{"formula": "Na2ZnSiTe4", "sg": "I-42m, tetragonal", "xc": "r2SCAN+rVV10", "electron effective mass [electron masses]": 0.28}
{"formula": "rhombohedral dibismuth tritelluride", "xc": "r2SCAN+rVV10", "electron effective mass [electron masses]": 0.17, "experiment": "electron mass = 0.58 m_e (tetradymite, density-of-states)"}
{"formula": "Ag2MnGeSe4", "sg": "Pmn2_1, orthorhombic", "xc": "r2SCAN+rVV10", "electron effective mass [electron masses]": 0.20}
{"formula": "MgInSb", "sg": "Pnma", "xc": "r2SCAN+rVV10", "electron effective mass [electron masses]": 0.21}
{"formula": "pyroxmangite (manganese(II) metasilicate)", "xc": "r2SCAN+U", "electron effective mass [electron masses]": 0.46}
{"formula": "RbAg3Ca4F12", "sg": "Im-3, cubic", "xc": "r2SCAN meta-GGA", "electron effective mass [electron masses]": 0.65}
{"formula": "Ba2SrIn2O6", "sg": "I4/mmm, tetragonal", "xc": "r2SCAN meta-GGA", "electron effective mass [electron masses]": 0.36}
{"formula": "SnP2O7", "sg": "P-1", "xc": "r2SCAN meta-GGA", "electron effective mass [electron masses]": 0.69}